Computed values

We ran r²SCAN+rVV10 on BaGeS3 [P21/c, No. 14] and found that its density is 3.87 g/cm³, its energy above competing phases is 34 meV/atom and its cohesive energy is 4.42 eV/atom. As measured, BaGeS3 (orthorhombic) has a density of 3.8 g/cm³.
We ran r²SCAN+rVV10 on CrBrCl [Cm, No. 8] and found that its largest atomic moment is 3.42 μB, its magnetisation is 0.00 T and its lead of parallel spins over the best other order is -20.9 meV per magnetic atom.
We ran r²SCAN on CuScO3 [R3c, No. 161] and found that its magnetic moment is 0.00 μB/atom.
When LiNiO2 [I41/amd, No. 141] is calculated with r²SCAN+U, the magnetic moment is 0.00 μB/atom.
We ran r²SCAN on V2O5 [Fdd2, No. 43] and found that its Fröhlich coupling α of the electrons is 2.67, its binding of the electrons' large polaron is 307.0 meV, its Fröhlich coupling α of the holes is 5.31, its electronic permittivity behind the polarons is 3.13, its static permittivity behind the polarons is 5.8 and its mean energy of the longitudinal polar phonons is 112 meV.
We ran GGA-PBE on RuBeSi [I4mm, No. 107] and found that its formation energy is -0.57 eV/atom.
We ran r²SCAN+rVV10 on Tl2CdSnS4 [I-42m] and found that its density is 6.29 g/cm³ and its cohesive energy is 3.30 eV/atom.
We ran r²SCAN on KMn2F6 [C2, No. 5] and found that its formation energy is -2.94 eV/atom.
When Zr2B2H3 [R-3m, No. 166] is calculated with GGA-PBE, the shear modulus is 112 GPa and the Young's modulus is 282 GPa.
When Mn2GeO4 [Fd-3m, No. 227] is calculated with GGA-PBE, the volume is 11.4 Å³/atom.
We ran HSE06 on LiMnAs [P4/nmm, No. 129] and found that its formation energy is -0.70 eV/atom.
We ran r²SCAN on Cs2AgCuF6 [Fm-3m, No. 225] and found that its magnetisation is 0.00 T.